Computed values

Within PBEsol, a neutral V_Sn center in a sheet of Cu2SnCl6 (36-atom supercell, referenced to the pure elements) is found to have a ΔEf of 2.9 eV.

Within r²SCAN, BaAg2GeSeS3 (Cm) is found to have an electron effective mass m* of 0.21 m₀.

Within PBEsol, the (100) surface of WMo2Al8 (C2/m) (9.0 Å film) is found to have a specific surface energy of 2.4 J/m2.

Within HSE06, MgRh4Zn2Ge (P4/mmm) is found to have a DOS near EF (about ±0.4 eV) of 0.249 states/eV per atom.